DFT results

Q: What does DFT (PBEsol) give for InBP2 (P-4m2)?
A: The ΔH_f is 0.05 eV per atom.

Q: What does SevenNet-l3i5 (machine-learned potential) give for Mg2C2O3Se3 (C2)?
A: The ΔH_f is -0.94 eV per atom.